Relaxed structures from a DFT study of interstitial Mo inside the layer in free-standing monolayer 2H-WS2

They can include metastable forms and reference structures, such as a clean host or a free molecule. Learned potentials proposed many of the starting structures, and made any amorphous part.

A slab (MoS72W36, charge +2), relaxed in rev-vdW-DF2:
109
Lattice="19.0394 0 0 -9.5197 16.4886 0 0 0 19" pbc="T T F"
S -0.002 2.208 7.782
S -7.608 15.384 7.781
S 7.605 15.384 7.783
S 6.363 1.843 7.93
S 9.52 1.839 7.931
S 12.676 1.842 7.933
S 4.777 4.59 7.93
S 7.939 4.584 7.931
S 11.1 4.583 7.932
S 14.262 4.588 7.931
S -1.624 4.67 7.939
S 1.622 4.67 7.939
S 6.352 7.325 7.931
S 9.519 7.321 7.931
S 12.686 7.324 7.93
S -3.182 7.352 7.927
S 0 7.362 7.926
S 3.182 7.353 7.928
S -4.744 10.056 7.926
S -1.581 10.079 7.928
S 1.582 10.08 7.93
S 4.743 10.057 7.93
S 7.933 10.057 7.932
S 11.104 10.057 7.93
S -6.287 12.748 7.937
S 6.286 12.748 7.942
S -3.144 12.808 7.925
S 0.001 12.819 7.93
S 3.144 12.808 7.929
S -4.664 15.559 7.937
S -1.561 15.568 7.927
S 1.562 15.568 7.929
S 4.663 15.559 7.942
S 3.188 1.841 7.958
S 15.85 1.84 7.961
S 9.518 12.807 7.96
W -0.001 0 8.378
W 6.397 0.007 9.509
W 9.519 0.007 9.511
W 12.642 0.008 9.513
W -1.595 2.841 9.513
W 1.594 2.839 9.511
W 4.777 2.758 9.51
W 7.94 2.756 9.51
W 11.098 2.755 9.512
W 14.261 2.758 9.513
W 3.205 5.537 9.51
W 6.356 5.499 9.511
W 9.519 5.496 9.511
W 12.682 5.499 9.511
W 15.834 5.537 9.51
W -0.001 5.553 9.51
W 4.765 8.241 9.512
W 7.935 8.234 9.512
W 11.103 8.234 9.511
W 14.273 8.241 9.51
W -1.589 8.258 9.51
W 1.588 8.258 9.511
W 6.327 10.944 9.513
W 12.712 10.944 9.509
W -3.163 10.983 9.509
W -0.001 10.992 9.511
W 3.162 10.984 9.513
W 9.519 10.972 9.512
W -7.857 13.687 9.511
W -4.711 13.712 9.509
W -1.574 13.735 9.51
W 1.573 13.735 9.513
W 4.71 13.712 9.514
W 7.857 13.689 9.514
W -6.263 16.45 9.51
W 6.263 16.449 9.515
Mo 0 0 10.602
S 3.188 1.84 11.064
S 6.362 1.842 11.09
S 9.519 1.839 11.092
S 12.676 1.843 11.093
S 15.851 1.841 11.067
S 4.776 4.589 11.09
S 7.939 4.583 11.091
S 11.1 4.584 11.091
S 14.262 4.59 11.092
S -1.625 4.671 11.083
S 1.624 4.67 11.082
S 6.352 7.324 11.093
S 9.52 7.321 11.091
S 12.686 7.325 11.091
S -3.183 7.352 11.093
S -0.001 7.361 11.095
S 3.181 7.351 11.095
S -4.744 10.057 11.092
S -1.583 10.079 11.092
S 1.581 10.079 11.094
S 4.743 10.057 11.096
S 7.934 10.057 11.093
S 11.106 10.057 11.09
S -6.287 12.747 11.081
S 6.287 12.747 11.085
S -3.145 12.808 11.094
S -0.001 12.819 11.093
S 3.143 12.808 11.098
S 9.521 12.808 11.066
S -4.664 15.56 11.081
S -1.563 15.568 11.093
S 1.561 15.568 11.096
S 4.662 15.56 11.085
S -0.001 2.208 11.215
S -7.608 15.384 11.213
S 7.608 15.385 11.219

A slab (MoS72W36, charge +1, net moment 1 μB), relaxed in rev-vdW-DF2:
109
Lattice="19.0394 0 0 -9.5197 16.4886 0 0 0 19" pbc="T T F"
S 0 2.199 7.75
S -7.615 15.389 7.749
S 7.617 15.39 7.749
S 6.359 1.84 7.93
S 9.52 1.838 7.93
S 12.681 1.84 7.93
S 4.773 4.587 7.931
S 7.938 4.583 7.931
S 11.102 4.583 7.931
S 14.268 4.587 7.93
S -1.616 4.656 7.937
S 1.617 4.656 7.937
S -3.179 7.35 7.927
S 3.18 7.35 7.927
S 6.352 7.326 7.93
S 9.52 7.323 7.931
S 12.689 7.326 7.93
S 0.001 7.357 7.925
S -4.744 10.061 7.927
S -1.581 10.08 7.928
S 1.583 10.08 7.928
S 4.746 10.061 7.927
S 7.935 10.062 7.93
S 11.107 10.062 7.93
S -6.295 12.761 7.937
S -3.148 12.811 7.925
S 0.001 12.82 7.928
S 3.15 12.811 7.925
S 6.298 12.762 7.938
S -4.679 15.561 7.937
S -1.565 15.568 7.927
S 1.567 15.568 7.927
S 4.681 15.562 7.938
S 3.184 1.838 7.958
S 15.856 1.839 7.958
S 9.521 12.813 7.958
W 0.002 0.001 8.386
W 6.39 0.004 9.508
W 9.521 0.004 9.508
W 12.651 0.004 9.508
W -1.589 2.825 9.51
W 1.59 2.825 9.51
W 4.774 2.756 9.509
W 7.939 2.754 9.509
W 11.101 2.754 9.509
W 14.266 2.757 9.509
W 0.001 5.545 9.508
W 3.198 5.532 9.508
W 6.355 5.499 9.509
W 9.52 5.497 9.509
W 12.686 5.499 9.509
W 15.842 5.532 9.508
W 4.764 8.243 9.508
W 7.936 8.237 9.509
W 11.105 8.237 9.509
W 14.277 8.243 9.508
W -1.587 8.258 9.508
W 1.589 8.258 9.508
W -3.162 10.986 9.508
W 0.001 10.993 9.508
W 3.164 10.986 9.508
W 6.329 10.954 9.508
W 9.521 10.977 9.509
W 12.712 10.954 9.508
W -7.867 13.7 9.51
W -4.717 13.716 9.508
W -1.574 13.736 9.508
W 1.576 13.736 9.508
W 4.719 13.717 9.509
W 7.87 13.701 9.51
W -6.279 16.453 9.51
W 6.281 16.454 9.51
Mo 0.002 0.001 10.612
S 3.183 1.838 11.062
S 6.359 1.839 11.087
S 9.52 1.837 11.087
S 12.681 1.84 11.087
S 15.857 1.839 11.062
S 4.772 4.588 11.087
S 7.938 4.583 11.087
S 11.103 4.583 11.087
S 14.268 4.588 11.087
S -1.617 4.657 11.08
S 1.619 4.656 11.08
S -3.179 7.349 11.09
S 3.18 7.349 11.09
S 6.351 7.326 11.087
S 9.52 7.324 11.087
S 12.689 7.326 11.087
S 0.001 7.357 11.091
S -4.744 10.061 11.09
S -1.581 10.08 11.089
S 1.583 10.08 11.089
S 4.746 10.061 11.09
S 7.934 10.063 11.087
S 11.107 10.063 11.087
S -6.295 12.759 11.08
S -3.148 12.811 11.091
S 0.001 12.82 11.089
S 3.15 12.811 11.091
S 6.298 12.76 11.08
S 9.521 12.814 11.062
S -4.678 15.562 11.08
S -1.565 15.568 11.09
S 1.567 15.568 11.09
S 4.68 15.563 11.08
S 0 2.202 11.25
S -7.612 15.387 11.251
S 7.615 15.389 11.251

A slab (MoS72W36), relaxed in rev-vdW-DF2:
109
Lattice="19.0394 0 0 -9.5197 16.4886 0 0 0 19" pbc="T T F"
S 0 2.185 7.713
S -7.628 15.396 7.711
S 7.629 15.397 7.712
S 6.354 1.837 7.925
S 9.52 1.835 7.925
S 12.686 1.837 7.926
S -1.61 4.639 7.934
S 1.61 4.638 7.934
S 4.767 4.584 7.926
S 7.936 4.582 7.926
S 11.104 4.582 7.926
S 14.272 4.584 7.926
S -3.176 7.345 7.922
S 3.177 7.345 7.922
S 6.349 7.327 7.926
S 9.52 7.325 7.925
S 12.691 7.327 7.926
S 0 7.351 7.921
S -4.746 10.065 7.921
S -1.582 10.079 7.922
S 1.583 10.079 7.922
S 4.747 10.065 7.922
S 7.934 10.068 7.925
S 11.106 10.068 7.925
S -6.308 12.775 7.932
S -3.153 12.813 7.919
S 0 12.819 7.922
S 3.154 12.813 7.92
S 6.308 12.776 7.933
S -4.698 15.564 7.932
S -1.57 15.567 7.921
S 1.571 15.567 7.921
S 4.699 15.564 7.933
S 3.176 1.834 7.953
S 15.862 1.835 7.953
S 9.52 12.82 7.953
W 0.001 0.001 8.401
W 6.381 0 9.501
W 9.52 0.001 9.501
W 12.659 0 9.502
W -1.583 2.807 9.507
W 1.583 2.807 9.507
W 4.768 2.753 9.503
W 7.937 2.752 9.502
W 11.103 2.752 9.502
W 14.271 2.753 9.503
W -3.191 5.526 9.502
W 0 5.537 9.504
W 3.191 5.526 9.502
W 6.352 5.498 9.502
W 9.52 5.496 9.502
W 12.688 5.498 9.502
W -4.76 8.244 9.501
W 4.761 8.244 9.502
W 7.934 8.239 9.502
W 11.105 8.239 9.502
W -1.586 8.256 9.502
W 1.587 8.256 9.502
W -6.329 10.963 9.501
W -3.163 10.987 9.501
W 0 10.993 9.501
W 3.164 10.987 9.502
W 6.33 10.963 9.502
W 9.52 10.982 9.502
W -7.88 13.714 9.505
W -4.724 13.72 9.502
W -1.577 13.735 9.501
W 1.577 13.735 9.501
W 4.725 13.72 9.503
W 7.881 13.714 9.506
W -6.297 16.456 9.505
W 6.298 16.457 9.506
Mo 0.001 0 10.634
S 3.177 1.833 11.055
S 6.354 1.836 11.079
S 9.52 1.835 11.078
S 12.685 1.836 11.079
S 15.863 1.834 11.056
S -1.612 4.642 11.074
S 1.612 4.641 11.074
S 4.768 4.585 11.079
S 7.936 4.582 11.078
S 11.104 4.582 11.079
S 14.272 4.585 11.079
S -3.177 7.346 11.082
S 3.177 7.346 11.082
S 6.349 7.327 11.078
S 9.52 7.325 11.078
S 12.691 7.327 11.078
S 0 7.353 11.084
S -4.747 10.065 11.081
S -1.582 10.079 11.081
S 1.583 10.079 11.081
S 4.747 10.065 11.081
S 7.933 10.068 11.079
S 11.107 10.068 11.078
S -6.306 12.772 11.072
S -3.152 12.813 11.083
S 0 12.82 11.081
S 3.153 12.813 11.084
S 6.307 12.772 11.074
S 9.52 12.82 11.055
S -4.694 15.564 11.073
S -1.57 15.567 11.081
S 1.57 15.567 11.081
S 4.695 15.564 11.073
S 0 2.198 11.289
S -7.616 15.389 11.288
S 7.617 15.39 11.289

A slab (MoS72W36, charge -1, net moment 1 μB), relaxed in rev-vdW-DF2:
109
Lattice="19.0394 0 0 -9.5197 16.4886 0 0 0 19" pbc="T T F"
S -7.645 15.431 7.744
S 7.578 15.37 7.676
S 0.019 2.141 7.751
S 3.19 1.841 7.94
S 6.36 1.839 7.916
S 9.523 1.836 7.915
S 12.689 1.835 7.915
S 15.871 1.824 7.947
S -1.602 4.632 7.915
S 1.614 4.633 7.921
S 4.772 4.588 7.916
S 7.94 4.585 7.916
S 11.109 4.583 7.916
S 14.278 4.578 7.918
S -3.175 7.342 7.909
S 0 7.346 7.909
S 3.176 7.343 7.909
S 6.352 7.33 7.915
S 9.523 7.33 7.916
S 12.692 7.329 7.915
S -4.748 10.067 7.909
S -1.584 10.077 7.907
S 1.578 10.075 7.907
S 4.741 10.062 7.909
S 7.935 10.073 7.916
S 11.104 10.078 7.918
S -6.307 12.784 7.915
S -3.156 12.815 7.908
S -0.005 12.817 7.907
S 3.144 12.808 7.905
S 6.295 12.767 7.921
S 9.515 12.836 7.948
S -4.697 15.569 7.921
S -1.571 15.567 7.909
S 1.565 15.564 7.908
S 4.684 15.558 7.923
W 9.455 16.442 8.409
W 6.385 -0.001 9.491
W 9.518 -0.001 9.489
W 14.276 2.744 9.494
W -1.58 2.82 9.497
W 1.612 2.815 9.501
W 4.777 2.757 9.494
W 7.942 2.754 9.491
W 11.107 2.751 9.491
W -3.181 5.523 9.489
W 0.001 5.531 9.491
W 3.191 5.529 9.491
W 6.356 5.502 9.491
W 9.524 5.499 9.491
W 12.694 5.499 9.491
W -4.758 8.245 9.489
W 4.758 8.243 9.489
W 7.936 8.244 9.491
W 11.108 8.245 9.491
W -1.586 8.255 9.488
W 1.585 8.254 9.488
W -6.326 10.972 9.489
W -3.163 10.987 9.488
W -0.004 10.99 9.487
W 3.156 10.983 9.488
W 6.322 10.958 9.49
W 9.515 10.994 9.494
W -7.863 13.713 9.497
W -4.727 13.723 9.491
W -1.578 13.734 9.488
W 1.57 13.73 9.488
W 4.711 13.712 9.491
W 7.855 13.717 9.498
W 6.287 16.437 9.499
W -6.275 16.476 9.501
W 3.13 16.486 9.49
Mo 9.452 16.441 10.678
S 15.873 1.822 11.047
S 9.515 12.839 11.046
S 3.192 1.842 11.054
S 6.362 1.838 11.068
S 9.523 1.834 11.066
S 12.687 1.833 11.068
S -1.605 4.639 11.068
S 1.615 4.642 11.067
S 4.772 4.59 11.068
S 7.941 4.585 11.067
S 11.109 4.583 11.066
S 14.279 4.581 11.065
S -3.174 7.344 11.067
S 0 7.349 11.069
S 3.176 7.346 11.069
S 6.35 7.331 11.066
S 9.523 7.33 11.066
S 12.694 7.33 11.066
S -4.746 10.067 11.067
S -1.584 10.077 11.067
S 1.577 10.076 11.067
S 4.74 10.062 11.068
S 7.931 10.073 11.068
S 11.107 10.077 11.065
S -6.303 12.778 11.068
S -3.153 12.813 11.07
S -0.005 12.816 11.067
S 3.142 12.806 11.072
S 6.29 12.761 11.062
S -4.689 15.566 11.066
S -1.569 15.565 11.07
S 1.564 15.562 11.069
S 4.676 15.557 11.062
S 0.019 2.167 11.25
S -7.623 15.418 11.257
S 7.552 15.355 11.324

A slab (MoS72W36, charge -2), relaxed in rev-vdW-DF2:
109
Lattice="19.0394 0 0 -9.5197 16.4886 0 0 0 19" pbc="T T F"
S 7.63 15.398 7.517
S 12.672 1.831 7.821
S 15.905 1.872 7.828
S 11.068 4.565 7.826
S 14.265 4.57 7.792
S -3.165 7.343 7.764
S 0.022 7.34 7.826
S 9.487 7.303 7.826
S 12.67 7.315 7.779
S -4.743 10.076 7.764
S -1.564 10.09 7.783
S 1.599 10.076 7.816
S 4.751 10.053 7.83
S 7.922 10.058 7.821
S 11.09 10.069 7.792
S -3.152 12.838 7.826
S 0.005 12.835 7.816
S 3.155 12.814 7.806
S 6.305 12.766 7.793
S 9.574 12.839 7.828
S 1.562 15.577 7.83
S 4.688 15.566 7.792
S 9.472 1.833 7.875
S 0.059 1.985 7.949
S -1.565 4.606 7.86
S 1.605 4.604 7.928
S 7.882 4.551 7.9
S 3.183 7.311 7.882
S 6.323 7.287 7.875
S -6.313 12.83 7.86
S -4.731 15.577 7.928
S -1.597 15.59 7.882
S 6.265 1.834 7.981
S 4.721 4.508 7.981
S -7.771 15.547 7.95
S 3.07 1.772 8.168
Mo 9.279 16.35 9.009
W 14.276 8.242 9.336
W 7.893 13.738 9.315
W 6.324 16.455 9.315
W 11.096 2.745 9.413
W 14.275 2.747 9.379
W 9.504 5.487 9.423
W 12.68 5.493 9.368
W 15.836 5.539 9.358
W 7.925 8.237 9.413
W 11.097 8.235 9.368
W -1.59 8.269 9.363
W 1.586 8.274 9.418
W 4.76 8.258 9.438
W 12.715 10.945 9.358
W -3.153 10.977 9.363
W 0.009 10.998 9.382
W 3.172 10.996 9.397
W 6.332 10.975 9.396
W 9.516 10.989 9.379
W -1.562 13.725 9.418
W 1.59 13.738 9.397
W 4.739 13.729 9.368
W 0.012 16.482 9.438
W 3.151 16.485 9.396
W 7.916 2.737 9.493
W -1.583 2.824 9.482
W 3.164 5.537 9.517
W 6.328 5.487 9.493
W 0.003 5.572 9.459
W -7.865 13.705 9.483
W -4.693 13.705 9.459
W -3.143 16.46 9.517
W 4.712 2.721 9.613
W 1.524 2.971 9.709
W -6.185 16.324 9.709
W 0.871 0.503 10.866
S 15.846 1.797 10.946
S 14.269 4.589 10.939
S 12.697 7.33 10.927
S -3.195 7.362 10.927
S -4.741 10.041 10.927
S -1.583 10.078 10.946
S 11.108 10.063 10.939
S 6.346 12.833 10.935
S 9.479 12.825 10.946
S 4.767 15.568 10.935
S 7.985 15.603 10.855
S 9.546 1.823 11.021
S 12.702 1.833 10.968
S 7.947 4.588 11.042
S 11.117 4.586 10.974
S -1.674 4.718 10.983
S 9.531 7.335 10.974
S -0.033 7.416 10.992
S 3.172 7.409 11.032
S 6.352 7.355 11.021
S 1.583 10.106 10.978
S 4.757 10.102 10.991
S 7.939 10.083 10.968
S -6.27 12.68 10.983
S -3.114 12.752 10.992
S 0.024 12.807 10.978
S 3.18 12.828 10.968
S -1.517 15.531 11.032
S 1.607 15.557 10.991
S 6.373 1.81 11.116
S 4.754 4.615 11.116
S 3.107 1.794 11.235
S 1.573 4.83 11.168
S -4.55 15.437 11.169
S -0.14 2.479 11.483
S -7.442 15.128 11.483
